DFT results

| compound | space group | case | functional | remark | result |
|---|---|---|---|---|---|
| α-In2Se3-type monolayer of Al2SSe2 (S-Al-Se-Al-Se from the bottom) | - | the polar form is the one with its fourfold metal below, in the reversed form with its fourfold metal above, on the polar form's lattice | PBEsol with spin-orbit coupling | not checked against measurements | VBM at Γ relative to the vacuum level above -4.664 eV; M-point conduction-band minimum (CBM) measured from the upper-surface vacuum level -3.052 eV |
| (2×1)-reconstructed Si0.5Ge0.5(100) surface with each dimer atom terminated by one hydrogen atom | - | etch step (*Ge)2(*SiH)Ge• + IF5(g) → (*Ge)2(*SiH)GeF + IF4(g) (the dangling bond taking F from IF5), 1.22 nm² cell | r²SCAN+rVV10 | one random arrangement of the alloy; other bonds change too | zero-point energy correction to the reaction energy from separated reactants to separated products -0.06 eV |
| non-crystalline In-Ga oxide of metal composition In:Ga = 2:1 | - | O atom (bonded to 3 In and 1 Ga; 2.78 Å from the defect) at interstitial H (charge -1; as a hydroxyl; nearest metals Ga at 2.4 Å, In at 2.5 Å, In at 2.7 Å, In at 2.7 Å and In at 2.8 Å) | HSE06 on r²SCAN geometries | such values missed their lab check; a learned potential made the glass; metals trap two of the electrons, and in HSE06 such forms are almost never as stable as charge +1; the sign means little, as η is near 1 | NQCC C_Q for ¹⁷O -2.31 MHz |
| bulk InSb (F-43m) in which 3.12% of the indium sites are occupied by magnesium (impurity density 4.5×10²⁰ cm⁻³) | - | periodic array of neutral dopants, at the undoped r2SCAN+rVV10 lattice, no spin-orbit coupling | TASK on r²SCAN geometries | not checked against measurements | Fermi level position below the valence band maximum 0.203 eV; distance of the Fermi level below the bottom of the conduction band 0.688 eV |
| MgO | - | gallium substitutional on magnesium paired with the magnesium vacancy (GaMg–VMg), charge 0, spin 1/2, about Cs symmetry | PBEsol on HSE06 geometries | HSE06, which gave the structure, may spread the hole too far | net spin magnetization summed over all Ga sites 0.00 electrons; net spin magnetization summed over all Mg sites -0.01 electrons; net spin magnetization summed over all O sites 1.01 electrons |
| Co | P63/mmc | in tension along [10-11], other stresses relaxed | DFT (PBEsol) | - | energy relative to the unstrained structure at 8.8% tensile strain 54.4 meV per atom; energy relative to the unstrained structure at 10% tensile strain 50.2 meV per atom |
| aqueous cleavage of the Si-O bond of SiF-O at a corner of the prism Si6O9, on the edge between its two triangles, whose other corners bear H (a cluster model of SiO2) by water | - | 3 further explicit waters, in pure water, associative path | ωB97M-V/SMD//B3LYP-D4 | this method missed its lab check | Gibbs free energy of the reactant complex relative to the separated reactants at 25 °C 21.3 kJ/mol; Gibbs energy of activation Δ‡G for TS1 measured from the isolated reactants (formation of the Si-O bond, 25 °C) 38.5 kJ/mol; Gibbs energy change from the separated reactants to the first intermediate (adduct) at 25 °C 31.5 kJ/mol; G(TS2) − G(separated reactants) for H transfer at 25 °C 48.6 kJ/mol; relative Gibbs energy of the adduct INT2 (25 °C, separated reactants as zero) 42.0 kJ/mol; ΔG(separated reactants → TS3) at 25 °C with 2 H transfers in TS3 60.0 kJ/mol |
| (101)-oriented α-cristobalite SiO2 with 4.9 single surface silanol groups per square nanometer | - | etch step (*O)3SiBr + HCl(g) → (*O)2SiBrCl + *OH (HCl breaking the Si-O back bond), 1.63 nm² cell | HSE06-D3(BJ)//r²SCAN+rVV10 | not checked against measurements | energy of adsorption before reaction (negative = favourable) -0.48 eV |